DFT results

crystal & case & functional & remark & base-10 logarithm of the oxidized-Mo-to-SiO$_{2}$ uptake rate ratio at 150 °C & base-10 logarithm of the oxidized-Mo-to-SiO$_{2}$ uptake rate ratio at 250 °C & base-10 logarithm of the oxidized-Mo-to-SiO$_{2}$ uptake rate ratio at 350 °C \\
\hline
OH-terminated amorphous MoO$_{3}$ (4.1 groups/nm², a model for natively oxidized Mo) relative to OH-terminated amorphous SiO$_{2}$ (4.1 groups/nm²) & initial uptake of HfCl4 after the inhibitor butylphosphonic acid (100 Pa; a layer with a one-molecule gap in each cell wherever it stays), p$_{precursor}$ = 10 Pa & transition-state theory on optB88-vdW//r²SCAN+rVV10 (no better than guessing on published processes) & r2SCAN+rVV10 missed its lab check on sticking probabilities; first steps on ideal surfaces, not a film's selectivity; one patch of a glass that a learned potential made; the slab has a lower form; this approach missed its lab check on selectivity; uptake on SiO2 may be too high; uptake on oxidised Mo is rough & 0.0 & 0.0 & 0.0 \\